{"formula": "aqueous conversion of [Mg(C6H4O2)(OH)(H2O)2]⁻ (trigonal bipyramidal, singlet, ligand bound by 2 phenolic O) to [Mg(C6H4O2)(OH)(H2O)4]⁻ (octahedral, singlet, ligand bound by 1 phenolic O)", "case": "balanced by liquid water; ligand, in any protonation state: catecholate", "xc": "PBE0-D3(BJ)/SMD//B3LYP-D4 with no outer waters", "remark": "not checked against measurements", "standard Gibbs energy change at 25 °C [kJ/mol]": 26.3}
{"formula": "the gas-phase dissociative ionization e⁻ + ZrCl3(hfac) → ZrCl3 + hfac⁺ (rearranged) + 2 e⁻", "case": "hfac: hexafluoroacetylacetonato", "xc": "PBE0-D3(BJ)//ωB97X-D3(BJ)", "remark": "not checked against measurements", "thermochemical threshold energy at 0 K [eV]": 15.05}
{"formula": "amorphous oxide of In and Ga in the atomic ratio 2:1", "case": "108 O atoms, defect-free, quenched sample 8", "xc": "r2SCAN with semicore states", "remark": "such values missed their lab check; a learned potential made the glass", "mean size of the quadrupole coupling C_Q of ¹⁷O (over all) [MHz]": 3.40, "mean size of the quadrupole coupling C_Q of ¹⁷O (over the 43 bonded to 3 metals) [MHz]": 4.67, "mean size of the quadrupole coupling C_Q of ¹⁷O (over the 64 bonded to 4 metals) [MHz]": 2.58}
{"formula": "orthorhombic MgZnO2", "sg": "Pmc21", "case": "Li-on-Mg substitution (LiMg), an ordered alloy", "xc": "HSE06", "remark": "a lower state may be missing; a further charge may be stable; not checked against measurements", "highest stable charge [e]": 1, "lowest stable charge [e]": -1}